W3NbSe2Te6 (Pm) was studied in PET-MAD-S 1.6 (machine-learned potential) (remark: doubtful: it includes the strain energy of another functional's geometry), where its formation energy from the elements equals -0.27 eV atom⁻¹.
A sheet of AgCuI2 (P21/m) (1 layer) was studied in PET-OMat-S+D3(BJ) (machine-learned potential), where its formation energy from the elements equals -0.23 eV atom⁻¹.
scandium orthotantalate (Pc) was studied in DFT-PBEsol, where its formation energy from the elements equals -3.28 eV atom⁻¹.
Ru8Ge2BP (I4mm) was studied in DFT (r2SCAN), where its formation energy from the elements equals 0.03 eV atom⁻¹.
HfTeS2 (P21/m) was studied in PBE+D3(BJ), where its formation energy from the elements equals -1.19 eV atom⁻¹.
Experimentally, Al4C3 (R-3m) has a formation enthalpy of -215.5 kJ/mol (298 K). rhombohedral Al4C3 (R-3m) was studied in DFT-PBEsol, where its formation energy from the elements equals -0.11 eV atom⁻¹.
As measured, SrTiO3 (perovskite, Pm-3m) has a formation enthalpy of -397 kcal/mol (298 K). antiferrodistortive strontium titanium oxide was studied in DFT-PBE, where its formation energy from the elements equals -3.14 eV atom⁻¹.
Within PET-OMat-S (machine-learned potential), ZrTi5N6 (C2/m) is found to have a formation energy from the elements of -1.76 eV atom⁻¹.
Pt4AlGa7 (P-43m) was studied in DFT-PBEsol, where its formation energy from the elements equals -0.62 eV atom⁻¹.
Within SevenNet-0 (machine-learned potential), Pb4Hf2ZrSnO12 (Amm2) is found to have a formation energy from the elements of -2.28 eV atom⁻¹.
FeB-type YNi (Pnma) was studied in PET-OMat-S (machine-learned potential), where its formation energy from the elements equals -0.44 eV atom⁻¹.
ordered Sb2Se0.5S0.5Te2 (Pm) was studied in optB88-vdW, where its formation energy from the elements equals -0.15 eV atom⁻¹.